Calculated properties

## trirutile Ta2VO6, spins ferromagnetic
r2SCAN results
maximum local spin moment: 1.944 μ_B

## PbRu2ZrO6 (P4/mmm)
HSEsol results
maximum local spin moment: 0.639 μ_B

## Ag2Ni3VO8 (Cc)
PBE+U results
maximum local spin moment: 1.760 μ_B

## CsMnPdF5 (Imma)
r2SCAN results
maximum local spin moment: 4.560 μ_B

## GdScO3 (gadolinium scandate) (Pnma, no. 62), +3% biaxial strain in the (001) plane, other dimensions held
PBE results
maximum local spin moment: 6.779 μ_B
strain energy per atom: 23.82 meV per atom
mean in-plane normal stress in the tension-positive convention: 9.685 GPa

## Sr2B2CrO7 (P-421m, no. 113)
r2SCAN results
maximum local spin moment: 1.900 μ_B

## β-Mn3Al9Si
PBE results
maximum local spin moment: 0.000 μ_B

## CrCl2 (chromium(II) chloride) (Pnn2, no. 34)
optB88-vdW results
maximum local spin moment: 3.767 μ_B
lab value: CrCl2 (distorted rutile, Pnnm): ordered moment = 3.86 μB (for Cr)